Computed values

## TiRu2OsAl2 in P-3m1, (11-20) face
RPBE results
remark: on (11−20), next to Os and Ti
activation barrier Ea for N2(ads) dissociation calculated with the RPBE functional: 0.90 eV
RPBE energy of the N2 dissociation transition state relative to the gas-phase molecule and clean surface: 0.01 eV

## La2NiCu2 in Cmcm, (010) surface
RPBE results
remark: on (010), next to Cu and La
activation barrier Ea for N2(ads) dissociation calculated with the RPBE functional: 1.18 eV
dissociative adsorption barrier of gas-phase N2 (RPBE): 0.58 eV
RPBE energy of N2 fragments coadsorbed on neighboring sites: -1.00 eV
RPBE energy of the N2 dissociation transition state relative to the gas-phase molecule and clean surface: 0.58 eV

## LaRu2Si in I4_1/amd, (001) face
RPBE results
remark: on the La side of (001), next to La and Ru
activation barrier Ea for N2(ads) dissociation calculated with the RPBE functional: 0.77 eV
RPBE energy of N2 fragments coadsorbed on neighboring sites: -0.99 eV
RPBE energy of the N2 dissociation transition state relative to the gas-phase molecule and clean surface: 0.11 eV

## Er3Ru2GaGe2 in Cmc2_1, (010) face
RPBE results
remark: on (010), nearest to Ge
activation barrier Ea for N2(ads) dissociation calculated with the RPBE functional: 1.18 eV
dissociative adsorption barrier of gas-phase N2 (RPBE): 0.62 eV
RPBE energy of N2 fragments coadsorbed on neighboring sites: -1.45 eV
RPBE energy of the N2 dissociation transition state relative to the gas-phase molecule and clean surface: 0.62 eV